Computed values

According to r2SCAN+rVV10 shifted to the HSE06 gap, Cs4Rb2BiAs (P-6m2) has a calculated onset above band gap of 0.36 eV, an onset of direct absorption at 10 per μm of 1.48 eV, a direct absorption at 589 nm of 30 per μm and an efficiency of an ideal solar cell 0.5 μm thick by direct absorption of 7.5 %. According to DFT-r2SCAN, Ca2GaNbO6 (P2_1/c) has an energy above hull of 2 meV/atom, a cohesive energy of 6.02 eV/atom and a density of 4.91 g/cm³. At the DFT-r2SCAN level, BaYCuS3 (P21/m) shows a mean Bader charge (Ba) of 1.48 e, a mean Bader charge (Y) of 2.02 e, a mean Bader charge (Cu) of 0.42 e and a mean Bader charge (S) of -1.31 e. According to DFT-r2SCAN, ZrVP (P4/nmm) has an elastic constant (C11) of 234 GPa, an elastic constant (C12) of 207 GPa, an elastic constant (C13) of 106 GPa, an elastic constant (C33) of 336 GPa, an elastic constant (C44) of 113 GPa and an elastic constant (C66) of 176 GPa. At the DFT-HSE06 level, CaLa2SnO6 (R3) shows a calculated least direct gap of 5.81 eV, a calculated band gap with spin-orbit coupling of 5.54 eV and a calculated least direct gap with spin-orbit coupling of 5.80 eV. According to r2SCAN+rVV10 shifted to the HSE06 gap, Pt(NH3)4Cl2 (I4/mmm) has a refractive index at long wavelengths of 1.65, an electronic permittivity of 2.71, a refractive index at 589 nm of 1.67, a birefringence at long wavelengths of 0.006, a birefringence at 589 nm of 0.013 and a Abbe number of 41. According to DFT-r2SCAN, Mn5Co (C2/m) has a mean Bader basin volume (Mn) of 13.5 Å³ and a mean Bader basin volume (Co) of 14.4 Å³. According to DFT-r2SCAN, La2PdCu4Ge3 (P-4m2) has a states at the Fermi level of 0.36 per eV per atom. According to DFT-HSE06, Rb3Pm2TmSe6 (C2/m) (remark: 4f levels left out) has a calculated band gap of 2.67 eV. According to DFT-r2SCAN, Sr2LaSi4 (Immm) has a reflectance (450 nm) of 40 %, a reflectance (550 nm) of 31 %, a reflectance (633 nm) of 34 % and a reflectance (650 nm) of 36 %. At the DFT-r2SCAN level, BaTa2F11 (Ibam) shows a nearest neighbours (Ta–F) of 1.94 Å and a nearest neighbours (Ba–F) of 2.64 Å. At the r2SCAN+rVV10 level, LaSb2P (Pm) shows a permittivity at 633 nm (ε1) of 1.9 and a permittivity at 633 nm (ε2) of 19.